PBEsol ΔSCF on r2SCAN+rVV10 geometries gives a C atom (in CH3; bonded to 3 H, and to 3 Cu of the surface) of the adsorbed product of the step NMe2* → NMe* + CH3* (earlier: NMe2 is adsorbed alone) on bare Cu(111) (coverage 1.14 per nm²) (remark: not checked against measurements; the product may have lower forms) a core-level C 1s binding-energy shift (relative to C bonded to 3 H and N in gaseous HNMe2, after adding the adsorbate-free surface's work function) of -2.66 eV.
HSE06 ΔSCF on r2SCAN+rVV10 geometries gives a C atom (in C5H16NSi2; bonded to 3 H and Si; one of 5 alike) of reacted SiMe3(NHSiMe3) (split into C5H16NSi2 (on Al and N) and CH3 (on Al)) on bare AlN(10-10) (coverage 0.59 per nm²) (remark: not checked against measurements; other products may be lower) a core-level C 1s binding-energy shift (relative to C bonded to 3 H and Si in gaseous SiMe3(NHSiMe3)) of -0.46 eV.
r2SCAN ΔSCF predicts that a Ge dopant on a Si site neighboring a B dopant on a Si site in 4H-silicon carbide in P6_3mc (4H polytype, charge -1, on the Si site with 4 C at 1.89 to 1.90 Å, atom: C with 1 B at 1.74 Å, 2 Si at 1.88 Å and 1 Ge at 1.96 Å, 1.7 Å from the defect) (remark: such values missed their lab check) has a ΔEB(C 1s) relative to the same site in the perfect lattice of -0.54 eV, a C 1s core-level binding energy shift relative to the average over C sites in the perfect crystal of -0.51 eV, an initial-state component of the carbon 1s XPS chemical shift, referenced to the same crystallographic site in the defect-free host of -0.40 eV and a core-hole screening component of the carbon 1s XPS chemical shift vs. the same crystallographic site in the defect-free crystal of -0.14 eV.
r2SCAN ΔSCF on r2SCAN+rVV10 geometries gives a C atom (in C4H10O2P; bonded to 3 H and C) of reacted BuPO3H2 (split into C4H10O2P (on W) and OH (on W)) on pristine W(110) (coverage 0.67 per nm²) (remark: not checked against measurements; other products may be lower) a core-level C 1s binding-energy shift (relative to C bonded to 3 H and C in gaseous BuPO3H2, after adding the adsorbate-free surface's work function) of -1.10 eV, an initial-state part of the C 1s shift (relative to C bonded to 3 H and C in gaseous BuPO3H2, after adding the adsorbate-free surface's work function) of 0.73 eV and a final-state (screening) part of the C 1s shift (relative to C bonded to 3 H and C in gaseous BuPO3H2, after adding the adsorbate-free surface's work function) of -1.83 eV.
PBEsol ΔSCF on r2SCAN+rVV10 geometries gives a C atom (bonded to 3 H and N; one of 4 alike) of intact adsorbed SiMe2(NMe2)2 on pristine Pt(111) (coverage 0.94 per nm²) (remark: not checked against measurements) a work-function-corrected C 1s BE shift (adsorbate-free surface Φ added) relative to C bonded to 3 H and N in gas-phase Me2Si(NMe2)2 of 0.11 eV.
HSE06 ΔSCF on r2SCAN+rVV10 geometries predicts that a C atom (bonded to O and 2 C, and to O of the surface) of intact adsorbed hexafluoroacetylacetone (enol) on bare MgO(100) (coverage 0.71 per nm²) (remark: not checked against measurements; at best metastable, as a reacted form is lower; a bond of the surface opens) has a change in carbon 1s binding energy from that of carbon bonded to O and 2 C in gaseous hexafluoroacetylacetone at heavy-atom distances of 1.23, 1.43 and 1.54 Å of -1.53 eV.
PBEsol ΔSCF on r2SCAN+rVV10 geometries predicts that a C atom (in C4H10Ga; bonded to 2 H, C and Ga; one of 2 alike) of the adsorbed product of the step O-H* + GaEt3 → O-GaEt2* + C2H6 on hydroxylated rutile SnO2(110), with 4.7 terminal OH and 4.7 bridging OH per nm² (coverage 0.78 per nm²) (remark: not checked against measurements; the product may have lower forms) has a C 1s CLS relative to C bonded to 2 H, C and Ga in gas-phase TEGa of -0.89 eV.
HSE06 ΔSCF on r2SCAN+rVV10 geometries predicts that a C atom (in C8H21HfN2O2; bonded to 3 H and N; one of 2 alike) of the adsorbed product of the step O-Hf(NEtMe)3* + glycol → O-Hf(NEtMe)2(OCH2CH2OH)* + HNEtMe (earlier: Hf(NEtMe)4 binds at O-H and loses NEtMe as HNEtMe) on α-cristobalite SiO2(101) with 4.9 single silanols per nm² (coverage 0.61 per nm²) (remark: not checked against measurements; the product may have lower forms) has a core-level shift of C 1s, referenced to C bonded to 3 H and N in isolated Hf(NEtMe)4, mean of 4 such atoms of 0.11 eV.
r2SCAN ΔSCF on r2SCAN+rVV10 geometries predicts that a C atom (in C12H33HfN4; bonded to 3 H and C; 3.8 Å above the adsorbate-free surface's top heavy atom; one of 3 alike) of reacted Hf(NEtMe)4 (turned into C12H33HfN4 (with H from the slab, on O)) on a-Al2O3 functionalized with OH at 7.2 groups/nm² (coverage 0.45 per nm²) (remark: not checked against measurements; one small patch, and a learned potential made the glass; the surface is metastable, as it has a lower form; other products may be lower) has a shift in C 1s binding energy from that of C bonded to 3 H and another C in tetrakis(ethylmethylamino)hafnium vapour of 0.02 eV.
PBEsol ΔSCF on r2SCAN+rVV10 geometries predicts that a C atom (bonded to 3 H and C; one of 2 alike) of intact adsorbed acetylacetone (enol) on bare zinc-blende ZnS(110) (coverage 0.82 per nm²) (remark: not checked against measurements) has a C 1s binding energy shift referenced to gas-phase 2,4-pentanedione (C bonded to 3 H and C), mean over 2 such atoms of 0.01 eV.
r2SCAN ΔSCF on r2SCAN+rVV10 geometries predicts that a C atom (bonded to 3 H and C; one of 3 alike) of intact adsorbed dicobalt hexacarbonyl tert-butylacetylene on bare amorphous InGaZnO4 (coverage 0.86 per nm²) (remark: not checked against measurements; one small patch, and a learned potential made the glass) has a core-level C 1s binding-energy shift (relative to C bonded to 3 H and C in gaseous CCTBA) of -0.20 eV and an initial-state part of the C 1s shift (relative to C bonded to 3 H and C in gaseous CCTBA) of 0.46 eV.
RPBE ΔSCF on r2SCAN+rVV10 geometries gives a C atom (in C4H12HfN2; bonded to 3 H and N; C-N 1.46 Å; one of 3 alike) of the adsorbed product of the step Hf(NMe2)3* → Hf(NMe2)2* + NMe2* (earlier: Hf(NMe2)4 dissociates at its bond to NMe2) on bare, unpassivated (100) TiN (coverage 0.86 per nm²) (remark: not checked against measurements; the program warned about the relaxation's electronic state; the product may have lower forms) a core-level C 1s binding-energy shift (relative to C bonded to 3 H and N in gaseous Hf(NMe2)4, a mean over 8 such atoms, after adding the adsorbate-free surface's work function) of -1.88 eV.
HSE06 ΔSCF predicts that a C atom (bonded to 1 C at 1.51 Å and 3 Si at 1.94 to 1.98 Å; 1.6 Å from the defect's centre; 6.3 Å into the 4H-SiC from the interface at the Si face (0001) of 4H-SiC) at a Si vacancy (charge +2; 5.8 Å into the 4H-SiC from the interface at the Si face (0001) of 4H-SiC) in a stack of SiO2/4H-SiC stack with (0001) and (000-1) interfaces (remark: atoms' shifts narrowly missed their lab check; one small model of the interface; atoms move off their sites) has a ΔEB(C 1s) relative to the mean EB inside the 4H-SiC without the defect of 1.83 eV.
HSE06 ΔSCF on r2SCAN+rVV10 geometries predicts that a C atom (in C6H18HfN3; bonded to 3 H and N; one of 6 alike) of the adsorbed product of the step Hf(NMe2)4 → Hf(NMe2)3* + NMe2* on bare hexagonal La2O3(0001) (coverage 0.83 per nm²) (remark: not checked against measurements; the product may have lower forms; a little less sure, as it converged slowly) has a core-level shift of C 1s, referenced to C bonded to 3 H and N in isolated Hf(NMe2)4, mean of 8 such atoms of -1.30 eV.
r2SCAN ΔSCF on r2SCAN+rVV10 geometries predicts that a C atom (bonded to 3 H and C; C-C 1.49 Å; one of 4 alike) of intact adsorbed Ir(acac)3 on pristine Ir(111) (coverage 0.63 per nm²) (remark: not checked against measurements) has a core-level C 1s binding-energy shift (relative to C bonded to 3 H and C in gaseous Ir(acac)3, after adding the adsorbate-free surface's work function) of 0.01 eV, an initial-state part of the C 1s shift (relative to C bonded to 3 H and C in gaseous Ir(acac)3, after adding the adsorbate-free surface's work function) of 1.74 eV and a final-state (screening) part of the C 1s shift (relative to C bonded to 3 H and C in gaseous Ir(acac)3, after adding the adsorbate-free surface's work function) of -1.73 eV.
PBEsol ΔSCF on r2SCAN+rVV10 geometries predicts that a C atom (bonded to O and Mo, and to O of the surface) of intact adsorbed Mo(CO)6 on HfO2(001) (monoclinic, clean surface) (coverage 0.95 per nm²) (remark: not checked against measurements; the surface is metastable, as it has a lower form; a bond of the surface opens) has a C 1s binding energy shift referenced to the C bonded to O and Mo in gas-phase hexacarbonylmolybdenum of -0.79 eV.
HSE06 ΔSCF on r2SCAN+rVV10 geometries gives a C atom (bonded to 2 F and C, and to As of the surface) of intact adsorbed hexafluorobutadiene on bare GaAs(110) (coverage 0.74 per nm²) (remark: not checked against measurements) a ΔEB(C 1s) relative to C coordinated by 2 F and one C in C4F6 gas of -2.04 eV.
HSE06 ΔSCF on r2SCAN+rVV10 geometries gives a C atom (in C6H18N3O3Ti; bonded to 2 H, N and O) of the adsorbed product of the step O-Ti(NMe2)3* + O3 → O-Ti(NMe2)2(NMeCH2-OOOH)* (earlier: Ti(NMe2)4 binds at O-H and loses NMe2 as HNMe2) on hydroxylated anatase TiO2(001), with 4.7 terminal OH per nm² (coverage 0.78 per nm²) (remark: not checked against measurements; the real surface's full reconstruction is left out; the product may have lower forms) a C 1s BE shift, ref. C bonded to 3 H and N in gaseous Ti(NMe2)4, averaged over 8 such atoms of 1.41 eV.
PBEsol ΔSCF on r2SCAN+rVV10 geometries predicts that a C atom (in C5H5; bonded to H and 2 C; one of 4 alike) of the adsorbed product of the step CoCp2 → Co(C5H5)* + C5H5* on pristine Al(111) (coverage 0.91 per nm²) (remark: not checked against measurements; the product may have lower forms) has a shift in C 1s core ionisation energy (binding energy plus adsorbate-free surface work function) relative to carbon attached to 4 H in CH4 gas of -2.52 eV.
r2SCAN ΔSCF on r2SCAN+rVV10 geometries predicts that a C atom (in C4H10N; bonded to 2 H, N and C; one of 2 alike) of the adsorbed product of the step SiH2(NEt2)2 → SiH2(NEt2)* + NEt2* on clean Ge(100)-p(2×2) surface with asymmetric dimers (coverage 0.78 per nm²) (remark: not checked against measurements; the product may have lower forms) has a C 1s XPS binding-energy shift from gaseous BDEAS C bonded to 2 H, N and C of -0.99 eV, an initial-state part of the C 1s shift (relative to C bonded to 2 H, N and C in gaseous SiH2(NEt2)2) of 0.67 eV and a final-state (screening) part of the C 1s shift (relative to C bonded to 2 H, N and C in gaseous SiH2(NEt2)2) of -1.66 eV.
HSE06 ΔSCF on r2SCAN geometries predicts that a C dopant on a N site neighboring a C dopant on a B site in c-boron nitride (charge 0, atom: C with 1 C at 1.50 Å and 3 N at 1.53 Å, part of the defect) (remark: such values missed their lab check) has a C 1s XPS chemical shift vs. C on the N site (q = -1) of 7.84 eV.
RPBE ΔSCF on r2SCAN+rVV10 geometries predicts that a C atom (in C8H22N2Si; bonded to 3 H and C; C-C 1.52 Å; one of 5 alike) of reacted SiH2(NHtBu)2 (turned into C8H23N2Si (with H from the slab, on Ru)) on (0001) surface of ruthenium with every fcc hollow occupied by one hydrogen atom (coverage 0.63 per nm²) (remark: not checked against measurements; other products may be lower; the hole is probably overscreened in this small cell) has a core-level C 1s binding-energy shift (relative to C bonded to 3 H and C in gaseous SiH2(NHtBu)2, after adding the adsorbate-free surface's work function) of 0.09 eV.
r2SCAN ΔSCF on r2SCAN+rVV10 geometries gives a C atom (in C2H6In; bonded to 3 H and In; one of 2 alike) of reacted InMe3 (split into C2H7InO (with OH from the slab, with no bond to the surface) and CH3 (on Si)) on Si(111), with one OH on each top Si atom (coverage 0.87 per nm²) (remark: not checked against measurements; an idealized termination; other products may be lower) a C 1s XPS chemical shift vs. gas-phase In(CH3)3 (C bonded to 3 H and In) of -0.37 eV, a ΔBE_initial(C 1s) vs. C bonded to 3 H and In in gas-phase InMe3 of 0.71 eV and a ΔEFS, final-state part of the C 1s CLS referenced to C bound to 3 H and In in gaseous In(CH3)3 of -1.08 eV.
HSE06 ΔSCF on r2SCAN+rVV10 geometries predicts that a C atom (bonded to 3 F and C) of intact adsorbed CF3COOH on hydroxyl-covered monoclinic ZrO2(-111) with a bridging OH density of 4.5 × 10¹⁴ cm⁻² (coverage 0.75 per nm²) (remark: not checked against measurements; at best metastable, as a reacted form is lower; a bond of the surface opens) has a ΔEB(C 1s) relative to C coordinated by 3 F and one C in CF3COOH gas of -2.35 eV.